DFT results

tetragonal ordered InP₀.₄As₀.₄Sb₀.₂ [I-4m2]; PET-OMat-S (machine-learned potential) (remark: without LO-TO splitting); highest zone-center phonon: 286 cm-1